With MS1, we obtain for Hf2TiSe3Te3 [P3m1] (remark: doubtful: it includes the strain energy of another functional's geometry) a formation energy of -1.06 eV per atom.
With r2SCAN, we obtain for Rh2Pd3 [R-3m] (-0.8% uniaxial strain along [1-100]) a mean transverse strain of 0.276 %.
With LDA, we obtain for SnZnTl2Se4 [I-42m] a volume of 24.9 Å³ per atom.
Calculations on Fr2CuCl5 [P4/mmm] (+1.5% biaxial strain in the (001) plane, other dimensions held) with r2SCAN yield a mean distance to the nearest neighbour of 2.675 Å, a shortest distance from Cl to its first shell of neighbours of 2.289 Å and a longest distance from Cl to its first shell of neighbours of 2.575 Å.
Calculations on SrPtGe3 [I4mm] with LAK yield a density of states within about 0.2 eV of the Fermi level of 0.325 states/eV per atom.
With mTASK, we obtain for β-tridymite SiO2 [P63/mmc] an electron effective mass of 0.58 electron masses. Measurements on SiO2 (amorphous) find an electron mass of 0.5 m_e (film, tunnelling effective mass, thermally grown thin oxide, Fowler-Nordheim tunnelling).
With HSE06, we obtain for AgKRbAs [P2_1/m] a formation energy of -0.43 eV per atom.
With r2SCAN, we obtain for ZrTaCSn [P3m1] (P3m1 order with 33% unlike pairs) a formation energy of -0.65 eV per atom.